{"compound": "ordered In0.75Al0.25As", "space_group": "P-43m", "system": "point defect Ag_Al, ordered compound, μi set to the pure elements", "method": "HSE06", "remark": "not checked against measurements", "defect formation energy E^f for a mid-gap Fermi level [eV]": 2.98, "equilibrium charge state for a mid-gap Fermi level [e]": -2, "ΔEf(q = -1) with the Fermi energy at the VBM [eV]": 3.52, "ΔEf(q = -2) with the Fermi energy at the VBM [eV]": 4.02}
{"compound": "Zn4SeS3", "space_group": "P-43m", "system": "Re on Zn's site, an ordered alloy, with the pure elements as reservoirs", "method": "HSE06", "remark": "a hybrid suits this metal reservoir poorly; not checked against measurements", "defect formation energy E^f for a mid-gap Fermi level [eV]": 4.16, "equilibrium charge state for a mid-gap Fermi level [e]": 1, "ΔEf(q = +3) with the Fermi energy at the VBM [eV]": 1.87, "ΔEf(q = +2) with the Fermi energy at the VBM [eV]": 1.96, "ΔEf(q = +1) with the Fermi energy at the VBM [eV]": 2.64, "ΔEf(q = 0) with the Fermi energy at the VBM [eV]": 4.50}
{"compound": "stibnite Sb2S3", "space_group": "Pnma", "system": "Al on Sb's site, on the 4c site with 5 S neighbours at a mean 2.70 Å, with the pure elements as reservoirs", "method": "HSE06", "remark": "a lower state may be missing; not checked against measurements", "defect formation energy E^f for a mid-gap Fermi level [eV]": -1.88, "equilibrium charge state for a mid-gap Fermi level [e]": 0.00, "ΔEf(q = 0) with the Fermi energy at the VBM [eV]": -1.88, "ΔEf(q = -2) with the Fermi energy at the VBM [eV]": 1.26}
{"compound": "alpha-As2Te3", "space_group": "C2/m", "system": "Co on As's site, on the 4i site with 6 Te neighbours at a mean 2.88 Å, with the pure elements as reservoirs", "method": "HSE06", "remark": "a hybrid suits this metal reservoir poorly; not checked against measurements", "defect formation energy E^f for a mid-gap Fermi level [eV]": -0.62, "equilibrium charge state for a mid-gap Fermi level [e]": -1, "ΔEf(q = 0) with the Fermi energy at the VBM [eV]": -0.43, "ΔEf(q = -1) with the Fermi energy at the VBM [eV]": -0.25}
{"compound": "BiSbTe3", "space_group": "P2/m", "system": "In on Bi's site, an ordered alloy, with the pure elements as reservoirs", "method": "rev-vdW-DF2 with HSE06 band edges", "remark": "an unsure finite-size correction; not checked against measurements", "defect formation energy E^f for a mid-gap Fermi level [eV]": -0.02, "equilibrium charge state for a mid-gap Fermi level [e]": 0.00}
{"compound": "ordered AlSb0.75As0.25", "space_group": "P-43m", "system": "point defect Sc_Al, ordered compound, μi set to the pure elements", "method": "r²SCAN+rVV10 with HSE06 band edges", "remark": "not checked against measurements", "defect formation energy E^f for a mid-gap Fermi level [eV]": -0.43, "equilibrium charge state for a mid-gap Fermi level [e]": 0.00}
{"compound": "zinc-blende ZnS", "system": "point defect Ca_Zn, Δμi = 0 for all elements, relative to the elemental phases", "method": "rev-vdW-DF2 with HSE06 band edges", "remark": "not checked against measurements", "defect formation energy E^f for a mid-gap Fermi level [eV]": -1.50, "equilibrium charge state for a mid-gap Fermi level [e]": 0.00}
{"compound": "ordered In0.25Al0.75As", "space_group": "P-43m", "system": "point defect Mo_i, ordered compound, μi set to the pure elements", "method": "r²SCAN with HSE06 band edges", "remark": "a lower state may be missing; not checked against measurements", "defect formation energy E^f for a mid-gap Fermi level [eV]": 3.36, "equilibrium charge state for a mid-gap Fermi level [e]": 0.00}
{"compound": "CuAu-I Ga0.5Al0.5As", "system": "point defect Ce_Al, ordered compound, μi set to the pure elements", "method": "r²SCAN with HSE06 band edges", "remark": "not checked against measurements", "defect formation energy E^f for a mid-gap Fermi level [eV]": 0.53, "equilibrium charge state for a mid-gap Fermi level [e]": 0.00}
{"compound": "c-boron phosphide", "system": "point defect K_B, Δμi = 0 for all elements, relative to the elemental phases", "method": "HSE06", "remark": "not converged with the cell's size; not checked against measurements", "defect formation energy E^f for a mid-gap Fermi level [eV]": 9.54, "equilibrium charge state for a mid-gap Fermi level [e]": 0.00, "ΔEf(q = +1) with the Fermi energy at the VBM [eV]": 8.74, "ΔEf(q = 0) with the Fermi energy at the VBM [eV]": 9.54, "ΔEf(q = -1) with the Fermi energy at the VBM [eV]": 10.67, "ΔEf(q = -2) with the Fermi energy at the VBM [eV]": 12.32}
{"compound": "GaAl3P4", "space_group": "P-43m", "system": "interstitial Zn, an ordered alloy, with the pure elements as reservoirs", "method": "HSE06", "remark": "a lower state may be missing; not checked against measurements", "defect formation energy E^f for a mid-gap Fermi level [eV]": 2.06, "equilibrium charge state for a mid-gap Fermi level [e]": 2, "ΔEf(q = +2) with the Fermi energy at the VBM [eV]": -0.24}
{"compound": "InSb (indium antimonide)", "system": "point defect Mn_In, Δμi = 0 for all elements, relative to the elemental phases", "method": "rev-vdW-DF2 with HSE06 band edges", "remark": "an unsure finite-size correction; not checked against measurements", "defect formation energy E^f for a mid-gap Fermi level [eV]": 1.10, "equilibrium charge state for a mid-gap Fermi level [e]": -1}
{"compound": "ordered Mg0.5Zn0.5O", "space_group": "Pmc21", "system": "point defect C_i, ordered compound, μi set to the pure elements", "method": "rev-vdW-DF2 with HSE06 band edges", "remark": "a lower state may be missing; not checked against measurements", "defect formation energy E^f for a mid-gap Fermi level [eV]": 3.36, "equilibrium charge state for a mid-gap Fermi level [e]": 2}
{"compound": "ordered In0.5Al0.5P", "space_group": "P-4m2", "system": "point defect Bi_In, Δμi = 0 for all elements, relative to the elemental phases", "method": "r²SCAN with HSE06 band edges", "remark": "not checked against measurements", "defect formation energy E^f for a mid-gap Fermi level [eV]": 2.25, "equilibrium charge state for a mid-gap Fermi level [e]": 0.00}
{"compound": "orthorhombic yttrium fluoride", "system": "point defect Ar_i, Δμi = 0 for all elements, relative to the elemental phases", "method": "HSE06", "remark": "a lower state may be missing; not checked against measurements", "defect formation energy E^f for a mid-gap Fermi level [eV]": 5.42, "equilibrium charge state for a mid-gap Fermi level [e]": 0.00, "ΔEf(q = 0) with the Fermi energy at the VBM [eV]": 5.42, "ΔEf(q = -2) with the Fermi energy at the VBM [eV]": 23.52, "ΔEf(q = -4) with the Fermi energy at the VBM [eV]": 43.02}
{"compound": "trigonal yttrium oxyfluoride", "system": "point defect Co_Y, Δμi = 0 for all elements, relative to the elemental phases", "method": "r²SCAN with HSE06 band edges", "remark": "not checked against measurements", "defect formation energy E^f for a mid-gap Fermi level [eV]": 7.79, "equilibrium charge state for a mid-gap Fermi level [e]": -1}
{"compound": "zinc-blende aluminum phosphide", "system": "point defect Se_P, Δμi = 0 for all elements, relative to the elemental phases", "method": "rev-vdW-DF2 with HSE06 band edges", "remark": "not checked against measurements", "defect formation energy E^f for a mid-gap Fermi level [eV]": -0.33, "equilibrium charge state for a mid-gap Fermi level [e]": 1}
{"compound": "InN (indium nitride)", "system": "point defect Mn_In, Δμi = 0 for all elements, relative to the elemental phases", "method": "HSE06", "remark": "an unsure finite-size correction; a hybrid suits this metal reservoir poorly; not checked against measurements", "defect formation energy E^f for a mid-gap Fermi level [eV]": -0.46, "equilibrium charge state for a mid-gap Fermi level [e]": 2, "ΔEf(q = +2) with the Fermi energy at the VBM [eV]": -1.14, "ΔEf(q = +1) with the Fermi energy at the VBM [eV]": -0.64, "ΔEf(q = 0) with the Fermi energy at the VBM [eV]": -0.02}
{"compound": "rhombohedral bismuth selenide", "space_group": "R-3m", "system": "point defect Na_Bi, Δμi = 0 for all elements, relative to the elemental phases", "method": "rev-vdW-DF2 with HSE06 band edges", "remark": "not checked against measurements", "defect formation energy E^f for a mid-gap Fermi level [eV]": -0.35, "equilibrium charge state for a mid-gap Fermi level [e]": -2}
{"compound": "Si2CN4 (silicon carbodiimide nitride)", "space_group": "Aea2", "system": "point defect Mo_Si, Δμi = 0 for all elements, relative to the elemental phases", "method": "HSE06", "remark": "a hybrid suits this metal reservoir poorly; not checked against measurements", "defect formation energy E^f for a mid-gap Fermi level [eV]": 4.06, "equilibrium charge state for a mid-gap Fermi level [e]": 0.00, "ΔEf(q = +2) with the Fermi energy at the VBM [eV]": 1.25, "ΔEf(q = +1) with the Fermi energy at the VBM [eV]": 2.05, "ΔEf(q = 0) with the Fermi energy at the VBM [eV]": 4.06, "ΔEf(q = -1) with the Fermi energy at the VBM [eV]": 7.79}
{"compound": "ferroelectric LiNbO3", "space_group": "R3c", "system": "Sc on Nb's site, with the pure elements as reservoirs", "method": "rev-vdW-DF2 with HSE06 band edges", "remark": "not checked against measurements", "defect formation energy E^f for a mid-gap Fermi level [eV]": 0.72, "equilibrium charge state for a mid-gap Fermi level [e]": -2}
{"compound": "Ge4Se3S", "space_group": "P-1", "system": "In on Ge's site, an ordered alloy, on the 2i site with 1 S + 2 Se neighbours at a mean 2.53 Å, with the pure elements as reservoirs", "method": "r²SCAN+rVV10 with HSE06 band edges", "remark": "not checked against measurements", "defect formation energy E^f for a mid-gap Fermi level [eV]": -0.46, "equilibrium charge state for a mid-gap Fermi level [e]": -1}
{"compound": "zircon-type hafnium silicate", "system": "point defect Au_Hf, Δμi = 0 for all elements, relative to the elemental phases", "method": "HSE06", "remark": "a hybrid suits this metal reservoir poorly; not checked against measurements", "defect formation energy E^f for a mid-gap Fermi level [eV]": 12.77, "equilibrium charge state for a mid-gap Fermi level [e]": -2, "ΔEf(q = +3) with the Fermi energy at the VBM [eV]": 14.17, "ΔEf(q = +2) with the Fermi energy at the VBM [eV]": 14.37, "ΔEf(q = +1) with the Fermi energy at the VBM [eV]": 14.90, "ΔEf(q = 0) with the Fermi energy at the VBM [eV]": 15.59}
{"compound": "ordered Mg0.125Zn0.875Se", "space_group": "F-43m", "system": "point defect Na_Zn, ordered alloy, Wyckoff 24g, coordinated by 4 Se at an average 2.46 Å, chemical potentials set to the elemental phases (all Δμ = 0)", "method": "HSE06", "remark": "a lower state may be missing; not checked against measurements", "defect formation energy E^f for a mid-gap Fermi level [eV]": 0.62, "equilibrium charge state for a mid-gap Fermi level [e]": -1, "ΔEf(q = -1) with the Fermi energy at the VBM [eV]": 1.87}
{"compound": "PbZrO3 (lead zirconate)", "space_group": "Pbam", "system": "point defect Ru_i, Δμi = 0 for all elements, relative to the elemental phases", "method": "rev-vdW-DF2 with HSE06 band edges", "remark": "a lower state may be missing; not checked against measurements", "defect formation energy E^f for a mid-gap Fermi level [eV]": 2.80, "equilibrium charge state for a mid-gap Fermi level [e]": 1}
{"compound": "fluorite ceria", "system": "point defect Gd_Ce, Δμi = 0 for all elements, relative to the elemental phases", "method": "r²SCAN with HSE06 band edges", "remark": "the guest's 4f shell is frozen; not checked against measurements", "defect formation energy E^f for a mid-gap Fermi level [eV]": 1.50, "equilibrium charge state for a mid-gap Fermi level [e]": -1}
{"compound": "rhombohedral Bi2Te3", "space_group": "R-3m", "system": "W on Bi's site, with the pure elements as reservoirs", "method": "rev-vdW-DF2 with HSE06 band edges", "remark": "not checked against measurements", "defect formation energy E^f for a mid-gap Fermi level [eV]": 2.51, "equilibrium charge state for a mid-gap Fermi level [e]": 0.00}
{"compound": "ordered Hf0.5Zr0.5O2", "space_group": "P21", "system": "point defect Ar_i, ordered compound, μi set to the pure elements", "method": "rev-vdW-DF2 with HSE06 band edges", "remark": "a lower state may be missing; not checked against measurements", "defect formation energy E^f for a mid-gap Fermi level [eV]": 6.70, "equilibrium charge state for a mid-gap Fermi level [e]": 0.00}
{"compound": "zircon (ZrSiO4)", "system": "point defect Pt_Si, under the most favourable growth conditions for the dopant, Δμ_Pt = 0 eV and Δμ_Si = -7.11 eV relative to the elemental phases", "method": "r²SCAN with HSE06 band edges", "remark": "not checked against measurements", "defect formation energy E^f for a mid-gap Fermi level [eV]": 3.92}
{"compound": "ordered In0.25Al0.75P", "space_group": "P-43m", "system": "point defect Ta_In, ordered compound, μi set to the pure elements", "method": "rev-vdW-DF2 with HSE06 band edges", "remark": "not checked against measurements", "defect formation energy E^f for a mid-gap Fermi level [eV]": 1.78, "equilibrium charge state for a mid-gap Fermi level [e]": 1}
{"compound": "CdTe (cadmium telluride)", "system": "point defect Ir_Cd, Δμi = 0 for all elements, relative to the elemental phases", "method": "r²SCAN+rVV10 with HSE06 band edges", "remark": "not checked against measurements", "defect formation energy E^f for a mid-gap Fermi level [eV]": 3.12, "equilibrium charge state for a mid-gap Fermi level [e]": 0.00}
{"compound": "tetragonal PbTiO3", "space_group": "P4mm", "system": "Sr on Ti's site, with the pure elements as reservoirs", "method": "r²SCAN with HSE06 band edges", "remark": "not converged with the cell's size; not checked against measurements", "defect formation energy E^f for a mid-gap Fermi level [eV]": 3.52, "equilibrium charge state for a mid-gap Fermi level [e]": -2}